formula & system & method & remark & result \\
\hline
wurtzite CoO(0001) with 5.7 bridging OH per nm² (a model of native cobalt oxide) & reaction O-H* + Mo(cht)(CO)3 → O-Mo(CO)3(cht·H)* (Mo(cht)(CO)3 = tricarbonyl(cycloheptatriene)molybdenum), 1.40 nm² of surface per supercell & HSE06-D3(BJ)//r²SCAN+rVV10 & not checked against measurements & reaction energy with the products still adsorbed, referenced to the separated reactants -0.07 eV \\
amorphous SiO$_{2}$ surface with an OH density of 4.1 nm⁻² & MoO2Cl2 adsorbed on a full inhibitor layer of phenylphosphonic acid (bound by PhPO3H2 + OH* → PC6H6O3* + H2O; 3.4 per nm²), in-plane cell area 1.45 nm², pressure of the gas 10 Pa & transition-state theory on HSE06-D3(BJ)//r²SCAN+rVV10 & not checked against measurements; one patch of a glass that a learned potential made; the slab has a lower form; with estimated vibrations & log10 of the equilibrium fractional coverage by the intact molecule at 400 °C, ignoring reactions -5.3 \\
Cu (111), bare & reaction Ru(C6H6)(chd) → C12H13Ru* + H* (by C-H scission; Ru(C6H6)(chd) = (benzene)(1,3-cyclohexadiene)ruthenium) at a full inhibitor layer of butanethiol (bound by BuSH → C4H9S* + ½ H2; 6.1 per nm²), less one molecule per cell,, 1.48 nm² of surface per supercell & r²SCAN+rVV10 & not checked against measurements & apparent barrier (transition state vs. separated reactants) 2.06 eV; activation barrier relative to the adsorbed state 2.67 eV; change in transition-state energy on inhibition, inhibited minus uninhibited, most favourable site on each surface 2.08 eV; reaction energy with the products still adsorbed, referenced to the separated reactants 1.63 eV \\
clean CoSi$_{2}$(111) surface with Si-Co-Si trilayer termination & reaction [C6H6N]* + Ru(tmm)(CO)3 → [C6H6N]Ru(tmm)(CO)2* + CO (Ru(tmm)(CO)3 = tricarbonyl(trimethylenemethane)ruthenium) at a full inhibitor layer of aniline (bound by aniline → C6H6N* + H*; 3.6 per nm²), less one molecule per cell,, in-plane cell area 1.10 nm², pressure of the gas 10 Pa & transition-state theory on rev-vdW-DF2//r²SCAN+rVV10 & not checked against measurements; with estimated vibrations & Arrhenius desorption energy E$_{des}$ of the gaseous product, T = 250 °C 1.48 eV; log10 of the desorption rate constant of the gaseous product in s⁻¹ at 250 °C 2.2 \\
bare Ru(10-10) & reaction Hf(NMe2)4 → C8H23HfN4* + H* (by C-H scission; Hf(NMe2)4 = tetrakis(dimethylamido)hafnium) at a full inhibitor layer of (dimethylamino)trimethylsilane (bound by SiMe3(NMe2) → SiC5H14N* + ½ H2; 2.2 per nm²), 0.92 nm² cell & rev-vdW-DF2//r²SCAN+rVV10 & not checked against measurements; crowded by its periodic images; its electronic state is in doubt; r2SCAN+rVV10's magnetism here may be an artefact & activation barrier relative to the adsorbed state 0.86 eV \\
amorphous HfO2 with 6.7 OH per nm² & reaction OH* + OctSH → C8H17S* + H2O (OctSH = 1-octanethiol), 2.39 nm² cell, gas at 10 Pa & transition-state theory on r²SCAN+rVV10 & not checked against measurements; one patch of a glass that a learned potential made & Arrhenius desorption energy E$_{des}$ of the gaseous product, T = 250 °C 0.87 eV; log10(ν$_{des}$ / s⁻¹) of the gaseous product at 250 °C 16.7; log10 of the desorption rate constant of the gaseous product in s⁻¹ at 250 °C 8.3 \\
native oxide of tungsten, modeled as amorphous WO$_{3}$ with 4.1 OH per nm² & reaction O-[C6H11]* + MoO2Cl2 → O-MoOCl2(O[C6H11])* at a full inhibitor layer of 3-hexyne (bound by hexyne + H* → C6H11*; 2.7 per nm²), less one molecule per cell,, in-plane cell area 1.46 nm², pressure of the gas 10 Pa & transition-state theory on rev-vdW-DF2//r²SCAN+rVV10 & not checked against measurements; one patch of a glass that a learned potential made; with estimated vibrations & log10 of the surface reaction rate constant relative to the adsorbed state, k in s⁻¹, T = 400 °C -3.0 \\
amorphous TiO$_{2}$ surface with an OH density of 4.1 nm⁻² & TiCl4 adsorbed on a full inhibitor layer of acetylacetone (enol) (bound by Hacac + OH* → C5H7O2* + H2O; 2.0 per nm²), 1.46 nm² of surface per supercell & transition-state theory on rev-vdW-DF2//r²SCAN+rVV10 & not checked against measurements; one patch of a glass that a learned potential made; with estimated vibrations & Arrhenius activation energy E$_{a}$,des for desorption of the intact molecule, T = 250 °C 0.92 eV; base-10 logarithm of the rate constant for desorption of the intact molecule in s⁻¹ at 150 °C 6.6; base-10 logarithm of the rate constant for desorption of the intact molecule in s⁻¹ at 250 °C 8.7; base-10 logarithm of the rate constant for desorption of the intact molecule in s⁻¹ at 350 °C 10.1 \\
Cu2O(100) with 5.6 bridging OH per nm² (a model of copper's native oxide), carrying the product of O-H* + WF6 → O-WF5* + HF & reaction WF5* + H2 → WHF4* + HF, 1.43 nm² cell & optB88-vdW//r²SCAN+rVV10 & not checked against measurements; the path was followed in a higher electronic state & activation barrier relative to the adsorbed state 1.66 eV; apparent barrier (transition state vs. separated reactants) 1.56 eV; reaction energy with the products still adsorbed, referenced to the separated reactants 1.22 eV; desorption energy E$_{des}$ of the gas-phase product 0.48 eV \\
bare W(110) & reaction AlMe2(OiPr) → AlC4H10O* + CH3* (AlMe2(OiPr) = isopropoxodimethylaluminium) at a full inhibitor layer of aniline (bound by aniline → C6H6N* + ½ H2; 2.7 per nm²), less one molecule per cell,, 1.48 nm² cell, gas at 10 Pa & transition-state theory on rev-vdW-DF2//r²SCAN+rVV10 & not checked against measurements; the product can fall back, so it assumes a further step that takes 1 s; with estimated vibrations & log10 of the net rate per site in s⁻¹ at 150 °C, for this reaction in the absence of competing ones 3.2; log10 of the net rate per site in s⁻¹ at 250 °C, for this reaction in the absence of competing ones 2.6; log10 of the net rate per site in s⁻¹ at 350 °C, for this reaction in the absence of competing ones 1.0 \\
amorphous Si3N4 with 4.3 NH2 and 4.3 NH per nm² & reaction C8H18O3P* + H2 → OctPO3H2 + H* at a full inhibitor layer of octylphosphonic acid (bound by OctPO3H2 + NH2* → PC8H18O3* + NH3; 4.3 per nm²), 1.16 nm² cell, gas at 10 Pa & transition-state theory on HSE06-D3(BJ)//r²SCAN+rVV10 & r2SCAN+rVV10 missed its lab check on layers' densities and losses; its edge-sharing tetrahedra may be unusually reactive; one patch of a glass that a learned potential made; the slab has a lower form & log10(k$_{rev}$/s⁻¹) at 250 °C -1.8; Arrhenius desorption energy E$_{des}$ of the gaseous product, T = 250 °C 2.11 eV; log10 of the desorption rate constant of the gaseous product in s⁻¹ at 250 °C 0.4; log10 of the reaction probability per surface collision at 250 °C -28.0 \\
amorphous Ta$_{2}$O$_{5}$ at a coverage of 4.7 OH/nm² after conversion of one O-H* site to O-Mo(NᵗBu)₂(NMe₂)* by Mo(NᵗBu)₂(NMe₂)₂ with release of HNMe₂ & reaction Mo(NtBu)2(NMe2)* + H2 → MoH(NtBu)(NHtBu)(NMe2)*, in-plane cell area 1.27 nm², pressure of the gas 10 Pa & transition-state theory on r²SCAN+rVV10 & not checked against measurements; one patch of a glass that a learned potential made; the reference surface relaxed to a lower form; the slab has a lower form; with estimated vibrations & log10 of the prefactor of the reaction from the adsorbed state in s⁻¹ at 250 °C 10.1; log10 of the surface reaction rate constant relative to the adsorbed state, k in s⁻¹, T = 250 °C -3.4 \\